Ta3CN2 (P-62m) / DFT (PBEsol) / ΔEf -1.01 eV per atom
YSF (P-6m2) / PET-MAD-S 1.6 (machine-learned potential) / ΔEf -3.33 eV per atom
La2PtGa (Amm2) / DFT (PBEsol) / ΔEf -0.81 eV per atom
Rb2NaKH4 (Cmmm) / DFT (LDA) / ΔEf -0.24 eV per atom
SrNi3ZnAl (P2/m) / DFT (PBEsol) / ΔEf -0.27 eV per atom
Ta4CSb2P (P-3m1) / DFT (r2SCAN) / ΔEf -0.31 eV per atom
CsRb2Na3As2 (R-3m) / hybrid DFT (HSE06) / ΔEf -0.37 eV per atom
Nb3Mo2WB6 (C2) / DFT (r2SCAN) / ΔEf -0.68 eV per atom